Calculated properties

DFT-r2SCAN predicts that the CaAuZnSi2 (001) surface (space group I-4m2, No. 119) (a half layer of AuZn termination above Si) has a scalar surface stress ½ Tr f (positive if tensile) of -0.5 N/m.

DFT-r2SCAN predicts that the Y7Au2Te2 (100) surface (space group Imm2, No. 44) (Y7Au2Te2 termination above Y7Au2Te2) has a scalar surface stress ½ Tr f (positive if tensile) of 1.0 N/m.

DFT-r2SCAN predicts that the MnFe3 (0001) surface (space group P6_3/mmc, No. 194) (MnFe3 termination above MnFe3) has a scalar surface stress ½ Tr f (positive if tensile) of 0.7 N/m.

DFT-r2SCAN gives the La3C3Cl2 (100) surface (space group P2_1/c, No. 14) (Cl termination above Cl and La) a scalar surface stress ½ Tr f (positive if tensile) of 0.0 N/m.

r²SCAN+rVV10 gives the (110) surface of TlSnPS4 (space group Pna21) (ending in Tl over S) a scalar surface stress ½ Tr f (positive if tensile) of 0.1 N/m.

DFT-r2SCAN gives the (0001) surface of Fe5Si3 (space group P63/mcm) (ending in half a plane of Fe over Fe3Si3) a scalar surface stress ½ Tr f (positive if tensile) of 1.1 N/m.

r²SCAN+rVV10 gives the (0001) surface of TlBiTe2 (space group R-3m) (ending in half a plane of Tl over Te) a scalar surface stress ½ Tr f (positive if tensile) of 0.4 N/m.

DFT-r2SCAN predicts that the MoPt3Si4 (001) surface (space group Pnma, No. 62) (Si termination above Pt) has a scalar surface stress ½ Tr f (positive if tensile) of 1.7 N/m.

DFT-r2SCAN gives the Fe7Co (11-20) surface (space group R-3m, No. 166) (Fe7Co termination above Fe7Co) a scalar surface stress ½ Tr f (positive if tensile) of 2.0 N/m.

DFT-r2SCAN predicts that the YCu4Al8 (110) surface (space group I4/mmm, No. 139) (a half layer of YCu2 termination above 2 Al) has a scalar surface stress ½ Tr f (positive if tensile) of 1.1 N/m.

r²SCAN+rVV10 gives the Ca11Bi10 (110) surface (space group I4/mmm, No. 139) (a half layer of Bi termination above 2 Bi and Ca4Bi2) a scalar surface stress ½ Tr f (positive if tensile) of 0.9 N/m.

DFT-r2SCAN predicts that the SrPtGe3 (100) surface (space group I4mm, No. 107) (SrPtGe3 termination above SrPtGe3) has a scalar surface stress ½ Tr f (positive if tensile) of 1.7 N/m.

DFT-r2SCAN gives the (102) surface of Er2RuIn (space group P4/mmm) (ending in Er over RuIn) a scalar surface stress ½ Tr f (positive if tensile) of 1.8 N/m.

r²SCAN+rVV10 predicts that the K3NbS4 (001) surface (space group Pnma, No. 62) (S termination above 2 K) has a scalar surface stress ½ Tr f (positive if tensile) of 0.3 N/m.

DFT-r2SCAN predicts that the NiAs-type RhBi (10-10) surface (Bi termination above 2 Rh) has a scalar surface stress ½ Tr f (positive if tensile) of 0.1 N/m.

DFT-r2SCAN predicts that the SrMn2As2 (001) surface (space group I4/mmm, No. 139) (a half layer of Sr termination above As) (remark: The ionisation energy lies outside the usual range, so it may be wrong) has a scalar surface stress ½ Tr f (positive if tensile) of -0.3 N/m.

r²SCAN+U predicts that the RbMnP2O7 (001) surface (space group P2_1/c, No. 14) (a half layer of O termination above O, Rb, P, PO, O, Mn2O6, O, PO, P, Rb, O and 2 O) has a scalar surface stress ½ Tr f (positive if tensile) of 0.5 N/m.

DFT-r2SCAN gives the (110) surface of SrRh2 (space group Fd-3m) (ending in half a plane of Rh over SrRh) a scalar surface stress ½ Tr f (positive if tensile) of 0.6 N/m.

DFT-r2SCAN gives the (100) face of rubidium hypophosphite (RbH2PO2) (space group Pnma, No. 62) (H termination above RbPO2) a scalar surface stress ½ Tr f (positive if tensile) of -0.1 N/m.

DFT-r2SCAN predicts that the Ag2CuGeS4 (110) surface (space group I-4, No. 82) (a half layer of AgCu termination above S) has a scalar surface stress ½ Tr f (positive if tensile) of 0.0 N/m.

DFT-r2SCAN predicts that the YCrO4F (001) surface (space group C2/m, No. 12) (O termination above Cr) has a scalar surface stress ½ Tr f (positive if tensile) of 1.0 N/m.

DFT-r2SCAN gives the TiVP (001) surface (space group Pnma, No. 62) (Ti termination above P) a scalar surface stress ½ Tr f (positive if tensile) of 1.4 N/m.

DFT-r2SCAN gives the BaMn4O8 (121) surface (space group I4/m, No. 87) (3 O termination above Mn) a scalar surface stress ½ Tr f (positive if tensile) of 1.9 N/m.

DFT-r2SCAN predicts that the Zr4BN2 (001) surface (space group Cmcm, No. 63) (a half layer of ZrB termination above Zr) has a scalar surface stress ½ Tr f (positive if tensile) of 1.4 N/m.

DFT-r2SCAN gives the Ca2(O2)F2 (001) surface (space group C2/m, No. 12) (F termination above Ca) a scalar surface stress ½ Tr f (positive if tensile) of 1.7 N/m.

r²SCAN+rVV10 gives the CaLaBi6 (112) surface (space group P4/mmm, No. 123) (CaLaBi6 termination above CaLaBi6) a scalar surface stress ½ Tr f (positive if tensile) of 1.1 N/m.

DFT-r2SCAN gives the CuAsSe (100) surface (space group Pbcn, No. 60) (CuSe termination above As) a scalar surface stress ½ Tr f (positive if tensile) of 0.0 N/m.

DFT-r2SCAN predicts that the NdPtSn (10-10) surface (space group P-62m, No. 189) (Nd termination above Pt) has a scalar surface stress ½ Tr f (positive if tensile) of 1.3 N/m.

DFT-r2SCAN predicts that the Li7Ge2 (010) surface (space group Cmmm, No. 65) (Ge termination above Li) has a scalar surface stress ½ Tr f (positive if tensile) of -0.1 N/m.

DFT-r2SCAN gives the Ni5Ge (001) surface (space group C2/m, No. 12) (a half layer of Ge termination above Ni) a scalar surface stress ½ Tr f (positive if tensile) of 2.1 N/m.

r²SCAN+rVV10 predicts that the (111) face of thulium antimonide (TmSb) (space group Fm-3m, No. 225) (a half layer of Tm termination above Sb) has a scalar surface stress ½ Tr f (positive if tensile) of -0.8 N/m.

DFT-r2SCAN gives the Ca2AgSi3 (001) surface (space group Fmmm, No. 69) (a half layer of Ca termination above AgSi) a scalar surface stress ½ Tr f (positive if tensile) of -0.3 N/m.